Task: estimate the r²SCAN result for LiInGa₂F₈ [P3̄, #147].
Answer: r2SCAN gap without the coupling 3.97 eV

Task: estimate the r²SCAN result for K₆Na₁₄MgTl₁₈ [Pm3̄, #200].
Answer: r2SCAN gap without the coupling 0.23 eV

Task: estimate the r²SCAN result for YVSe2S2 [P-1].
Answer: r2SCAN gap without the coupling 1.05 eV

Task: estimate the r²SCAN result for RbCuMgTe₂ [Cmme, #67].
Answer: r2SCAN gap without the coupling 2.35 eV

Q: What does r²SCAN give for KSr4(BO3)3 [Ama2]?
A: The r2SCAN gap without the coupling is 4.97 eV.
Measurements on KSr4(BO3)3 (Ama2) find an optical gap of 3.91 eV (powder, 298 K, diffuse reflectance).

Task: estimate the r²SCAN result for ordered K₀.₅Li₀.₅YCl₄ [P2/m, #10].
Answer: r2SCAN gap without the coupling 4.63 eV

Q: What does r²SCAN give for RbHgAsCl₆ [P312, #149]?
A: The r2SCAN gap without the coupling is 3.08 eV.

Task: estimate the r²SCAN result for Ba₂P₂TeO₉ [P1̄, #2].
Answer: r2SCAN gap without the coupling 4.15 eV

Q: What does r²SCAN give for CaSiTeO₆ [P312, #149]?
A: The r2SCAN gap without the coupling is 4.29 eV.

Q: What does r²SCAN give for Y3PO3 [C2/m]?
A: The r2SCAN gap without the coupling is 1.67 eV.

Q: What does r²SCAN give for BiCoTeO6 [P-31c]?
A: The r2SCAN gap without the coupling is 1.76 eV.

Q: What does r²SCAN give for ordered Rb₀.₅K₁.₅AuAs [Pm, #6]?
A: The r2SCAN gap without the coupling is 1.23 eV.

Q: What does r²SCAN give for PbSnBr4 [P2/m]?
A: The r2SCAN gap without the coupling is 2.29 eV.

Q: What does r²SCAN give for CsTlHg₂F₈ [P2/m, #10]?
A: The r2SCAN gap without the coupling is 2.38 eV.

Q: What does r²SCAN give for KNaSe3 [Cmc21]?
A: The r2SCAN gap without the coupling is 1.06 eV.

Task: estimate the r²SCAN result for CsCuSeBr₆ [C2, #5].
Answer: r2SCAN gap without the coupling 0.95 eV

Q: What does r²SCAN give for LiTlCdSe₃ [Cm, #8]?
A: The r2SCAN gap without the coupling is 0.97 eV.

Q: What does r²SCAN give for CsTlTe [C2/m, #12]?
A: The r2SCAN gap without the coupling is 1.51 eV.

Task: estimate the r²SCAN result for Cs3PbGe2Br9 [P-3m1].
Answer: r2SCAN gap without the coupling 0.99 eV

Q: What does r²SCAN give for NASICON-type Ti₄Sn(PO₄)₆?
A: The r2SCAN gap without the coupling is 2.90 eV.

Task: estimate the r²SCAN result for Sn₄SiTe₆ [Cc, #9].
Answer: r2SCAN gap without the coupling 0.77 eV

Q: What does r²SCAN give for V₂OF₈ [P2/c, #13]?
A: The r2SCAN gap without the coupling is 2.70 eV.

Task: estimate the r²SCAN result for FePtAs₆ [C2/m, #12].
Answer: r2SCAN gap without the coupling 0.09 eV

Task: estimate the r²SCAN result for Zn4AsNI2 [I-4].
Answer: r2SCAN gap without the coupling 1.66 eV

Q: What does r²SCAN give for FrCuThS₃ [Cmcm, #63]?
A: The r2SCAN gap without the coupling is 2.24 eV.

Q: What does r²SCAN give for K2TlRh3F12 [R-3m]?
A: The r2SCAN gap without the coupling is 1.37 eV.

Q: What does r²SCAN give for Cs₃Nb₂AsSe₁₁ [Cc, #9]?
A: The r2SCAN gap without the coupling is 1.43 eV.

Task: estimate the r²SCAN result for ZnGa2SiAs4 [I-42m].
Answer: r2SCAN gap without the coupling 1.28 eV

Q: What does r²SCAN give for Cs₃Mg₂Br₅Cl₂ [I4/mmm, #139]?
A: The r2SCAN gap without the coupling is 4.23 eV.

Task: estimate the r²SCAN result for C11H19Cl2NO3RuS2 [P-1].
Answer: r2SCAN gap without the coupling 1.25 eV

Task: estimate the r²SCAN result for SrPdTeO₆ [P312, #149].
Answer: r2SCAN gap without the coupling 2.11 eV

Task: estimate the r²SCAN result for Rb2CaCe2Se6 [C2/m].
Answer: r2SCAN gap without the coupling 1.24 eV